AlN(10-10) with 1 ML OH atop surface Al and 1 ML H atop surface N (one per site), band of the rock of CH3 bonded to N (the 2nd highest in wavenumber of 3 such; 3 modes per cell) at the reacting site after the step O-H* + Hf(NMe2)4 → O-Hf(NMe2)3* + HNMe2, 0.9 nm² cell
functional: rev-vdW-DF2
remark: not checked against measurements; the product may have lower forms
per-cell infrared absorption intensity for light polarized normal to the surface: 3.0 km/mol

hydroxylated α-cristobalite SiO₂(101) (single silanols, 4.9 OH/nm²), band of the antisymmetric C-H stretch of CH3 bonded to N (the higher in wavenumber of 2 such; 5 modes per cell) at the reacting site after the step O-H* + HfCp(NMe2)3 → O-Hf(NMe2)3* + CpH, 1.6 nm² cell
functional: PBEsol
remark: not checked against measurements; the product may have lower forms; rough, from few k-points
in-plane IR intensity per cell (x + y): 70 km/mol